Simulation summary

Sr6IrRhC6P4N2 [Pm] by r2SCAN -> average distance d$_{avg}$ from Ir to the 3 nearest atoms 1.862 Å, average distance d$_{avg}$ from Rh to the 3 nearest atoms 1.898 Å